Calculated properties

## Ti2ZrRuN4 (P-6m2, hexagonal)
WC results
average DOS within approximately ±0.2 eV of the Fermi level: 0.683 states/eV per atom

## ordered Sn0.5Si0.125Ge0.375 (R3m, rhombohedral), under uniaxial strain of +0.75% in the [0001] direction
optB88-vdW results
average DOS within approximately ±0.2 eV of the Fermi level: 0.111 states/eV per atom

## AgCu3Ga3 (I4mm, tetragonal)
AM05 results
average DOS within approximately ±0.2 eV of the Fermi level: 0.276 states/eV per atom

## In5N4Sb (R3m, rhombohedral)
MS1 results
average DOS within approximately ±0.2 eV of the Fermi level: 0.130 states/eV per atom

## Al2NAs (R-3m, rhombohedral)
PBEsol results
average DOS within approximately ±0.2 eV of the Fermi level: 0.316 states/eV per atom

## AgAl4 (R-3m, rhombohedral), -3.6% uniaxial deformation along [1-100], cell otherwise fixed
PBEsol results
average DOS within approximately ±0.2 eV of the Fermi level: 0.309 states/eV per atom
elastic strain energy: 9.257 meV atom⁻¹
longitudinal stress in uniaxial tension (+) or compression (−): -5.781 GPa

## Hf5Cd4Al (P4/mmm, tetragonal)
HSE06 results
average DOS within approximately ±0.2 eV of the Fermi level: 0.699 states/eV per atom

## Sn2PtTe6 (P-3m1, trigonal)
HSE06 results
average DOS within approximately ±0.2 eV of the Fermi level: 0.225 states/eV per atom